First-principles data

Task: estimate the r2SCAN result for a Zn atom (bonded to 5 O; 3.72 Å from the defect) at an O vacancy holding two H (charge +2; as one H on metal and a hydroxyl; the missing O was bonded to 1 Ga and 3 Zn; nearest metals Ga at 1.7 Å, Zn at 2.3 Å, Zn at 2.8 Å, Zn at 3.0 Å and Zn at 3.4 Å) in a-GaZnO (Ga:Zn = 1:2) (remark: not checked against measurements; a learned potential made the glass; without the cell's charged background, about 0.2 eV higher per unit of positive charge; with the core hole its sign may differ).
Answer: initial-state Zn 1s binding-energy shift (relative to its element's mean in the defect-free film) -0.48 eV and initial-state Zn 1s binding-energy shift (relative to the same atom without the defect) 0.00 eV

Task: estimate the r2SCAN result for a Zn atom (neighbours O at 1.94, 1.97 and 2.09 Å; H at 1.66 Å; nearest metal Zn at 2.46 Å; 1.66 Å from the defect) at interstitial H (charge -1; as H on metal; nearest metals Zn at 1.7 Å, Zn at 1.7 Å, Zn at 2.6 Å, In at 2.6 Å and In at 3.3 Å) in amorphous In-Zn oxide (In:Zn = 1:5) (remark: not checked against measurements; a learned potential made the glass; usually not the lowest form at this charge; without the cell's charged background, about 0.2 eV higher per unit of positive charge; with the core hole its sign may differ).
Answer: initial-state Zn 1s binding-energy shift (relative to its element's mean in the defect-free film) 0.83 eV and initial-state Zn 1s binding-energy shift (relative to the same atom without the defect) 0.77 eV

Q: What does r2SCAN give for a Zn atom (bonded to 5 O; 3.39 Å from the defect) at an O vacancy holding one H (charge +1; as H on metal; the missing O was bonded to 2 In and 1 Ga; nearest metals In at 2.1 Å, In at 2.3 Å, Ga at 2.7 Å, Zn at 3.0 Å and Ga at 3.2 Å) in non-crystalline In–Ga–Zn oxide with [In]:[Ga]:[Zn] = 2:1:3 (remark: not checked against measurements; a learned potential made the glass; includes a lasting rearrangement of the glass; without the cell's charged background, about 0.2 eV higher per unit of positive charge; with the core hole its sign may differ)?
A: The initial-state Zn 1s binding-energy shift (relative to its element's mean in the defect-free film) is -0.51 eV and the initial-state Zn 1s binding-energy shift (relative to the same atom without the defect) is 0.06 eV.

Task: estimate the r2SCAN result for a Zn atom (bonded to 4 O; 3.61 Å from the defect) at interstitial H (charge -1; as H on metal; nearest metals Ga at 1.6 Å, Ga at 1.9 Å, Zn at 3.1 Å, In at 3.1 Å and Ga at 3.4 Å) in amorphous In-Ga-Zn oxide (In:Ga:Zn = 2:1:2) (remark: not checked against measurements; a learned potential made the glass; usually not the lowest form at this charge; includes a lasting rearrangement of the glass; without the cell's charged background, about 0.2 eV higher per unit of positive charge; with the core hole its sign may differ).
Answer: initial-state Zn 1s binding-energy shift (relative to its element's mean in the defect-free film) 0.78 eV and initial-state Zn 1s binding-energy shift (relative to the same atom without the defect) 0.58 eV

Q: What does r2SCAN give for a Zn atom (bonded to 5 O; 2.50 Å from the defect) at interstitial H (charge +1; as a hydroxyl; nearest metals Zn at 2.2 Å, Zn at 2.3 Å, Zn at 2.5 Å, Zn at 2.7 Å and Zn at 2.7 Å) in a-InZnO (In:Zn = 1:3) (remark: not checked against measurements; a learned potential made the glass; without the cell's charged background, about 0.2 eV higher per unit of positive charge; with the core hole its sign may differ)?
A: The initial-state Zn 1s binding-energy shift (relative to its element's mean in the defect-free film) is 0.53 eV and the initial-state Zn 1s binding-energy shift (relative to the same atom without the defect) is 0.18 eV.

Q: What does r2SCAN give for a Zn atom (bonded to 5 O; 3.97 Å from the defect) at interstitial H (charge +1; as a hydroxyl; nearest metals Ga at 2.4 Å, Zn at 2.7 Å, In at 2.7 Å, Ga at 2.8 Å and In at 3.2 Å) in non-crystalline In–Ga–Zn oxide with [In]:[Ga]:[Zn] = 3:2:1 (remark: not checked against measurements; a learned potential made the glass; without the cell's charged background, about 0.2 eV higher per unit of positive charge; with the core hole its sign may differ)?
A: The initial-state Zn 1s binding-energy shift (relative to its element's mean in the defect-free film) is -0.20 eV and the initial-state Zn 1s binding-energy shift (relative to the same atom without the defect) is -0.02 eV.

Q: What does r2SCAN give for a Zn atom (bonded to 4 O; 2.91 Å from the defect) at an O vacancy (charge +2; the missing O was bonded to 1 In and 3 Zn; nearest metals Zn at 2.1 Å, Zn at 2.3 Å, In at 2.6 Å, Zn at 2.9 Å and Zn at 2.9 Å) in amorphous In-Zn oxide (In:Zn = 1:2) (remark: not checked against measurements; a learned potential made the glass; without the cell's charged background, about 0.2 eV higher per unit of positive charge; with the core hole its sign may differ)?
A: The initial-state Zn 1s binding-energy shift (relative to its element's mean in the defect-free film) is 0.31 eV and the initial-state Zn 1s binding-energy shift (relative to the same atom without the defect) is 0.20 eV.

Q: What does r2SCAN give for a Zn atom (bonded to 4 O; 3.99 Å from the defect) at an O vacancy (charge 0; the missing O was bonded to 4 In; nearest metals In at 1.4 Å, In at 2.0 Å, In at 2.4 Å, In at 2.8 Å and Zn at 3.7 Å) in a-InZnO (In:Zn = 2:1) (remark: not checked against measurements; a learned potential made the glass; with the core hole its sign may differ)?
A: The initial-state Zn 1s binding-energy shift (relative to its element's mean in the defect-free film) is 0.18 eV and the initial-state Zn 1s binding-energy shift (relative to the same atom without the defect) is 0.01 eV.

Task: estimate the r2SCAN result for a Zn atom (bonded to 4 O; 3.64 Å from the defect) at interstitial H (charge -1; as H on metal; nearest metals Zn at 1.6 Å, Zn at 1.7 Å, Zn at 3.1 Å, Zn at 3.5 Å and Ga at 3.5 Å) in amorphous Ga-Zn oxide (Ga:Zn = 1:5) (remark: not checked against measurements; a learned potential made the glass; usually not the lowest form at this charge; includes a lasting rearrangement of the glass; without the cell's charged background, about 0.2 eV higher per unit of positive charge; with the core hole its sign may differ).
Answer: initial-state Zn 1s binding-energy shift (relative to its element's mean in the defect-free film) 0.27 eV and initial-state Zn 1s binding-energy shift (relative to the same atom without the defect) -0.02 eV

Task: estimate the r2SCAN result for a Zn atom (neighbours O at 1.91, 1.97, 2.02 and 2.13 Å; nearest metal In at 3.09 Å; 1.99 Å from the defect) at an O vacancy (charge +2; the missing O was bonded to 2 Ga and 1 Zn; nearest metals Zn at 2.0 Å, Ga at 2.4 Å, Ga at 3.0 Å, Zn at 3.5 Å and In at 3.6 Å) in non-crystalline In–Ga–Zn oxide with [In]:[Ga]:[Zn] = 1:4:1 (remark: not checked against measurements; a learned potential made the glass; without the cell's charged background, about 0.2 eV higher per unit of positive charge; with the core hole its sign may differ).
Answer: initial-state Zn 1s binding-energy shift (relative to its element's mean in the defect-free film) 0.50 eV and initial-state Zn 1s binding-energy shift (relative to the same atom without the defect) 1.04 eV

Task: estimate the r2SCAN result for a Zn atom (bonded to 5 O; 3.87 Å from the defect) at an O vacancy holding one H (charge +1; as H on metal; the missing O was bonded to 2 In and 2 Zn; nearest metals Zn at 1.8 Å, In at 2.2 Å, In at 2.2 Å, Zn at 2.9 Å and Zn at 3.5 Å) in non-crystalline In–Ga–Zn oxide with [In]:[Ga]:[Zn] = 5:1:3 (remark: not checked against measurements; a learned potential made the glass; without the cell's charged background, about 0.2 eV higher per unit of positive charge; with the core hole its sign may differ).
Answer: initial-state Zn 1s binding-energy shift (relative to its element's mean in the defect-free film) 0.05 eV and initial-state Zn 1s binding-energy shift (relative to the same atom without the defect) -0.01 eV